Computed values

Q: What does PBEsol+DMFT give for Ta substituting for Mo in TiV2MoN4 (P3m1) (1 in 4)?
A: The largest screened d-shell local moment in the paramagnetic phase is 0.369 μ_B and the largest instantaneous d-shell moment m_inst is 1.800 μ_B.